{"formula": "MnInVF6", "sg": "C2, no. 5", "xc": "r2SCAN+U", "energy above the convex hull [meV atom⁻¹]": 53, "density [g/cm^3]": 3.66}